DFT-r2SCAN gives fluorite-type HgF2 a ΔE (rutile) of 50 meV atom⁻¹.